Calculated properties

Crystal & Symmetry & Functional & Remark & Enthalpy of formation [eV atom⁻¹] \\
\hline
orthorhombic As2Sc3Se & Immm & PET-OMat-S (machine-learned potential) & - & -1.5 \\
RbNaCdTe2 & Cccm & DFT (PBEsol) & - & -0.8 \\
rhombohedral LaNi8Sr3 & R3m & DFT (PBEsol) & - & -0.1 \\
orthorhombic AgAl2Pd6 & Fmmm & SCAN+rVV10 & - & -0.6 \\
tetragonal Co2Fe2Ni & I4mm & r2SCAN+rVV10 & doubtful: it includes the strain energy of another functional's geometry & 0.0 \\
rhombohedral Mg2O8SrV2 & R3m & HSE06 hybrid DFT & - & -2.6 \\
orthorhombic Ag5BaGa2 & Immm & BEEF-vdW & doubtful: it includes the strain energy of another functional's geometry & -0.1 \\
hexagonal copper germanide & P6_3/mmc & DFT (PBEsol) & - & 0.0 \\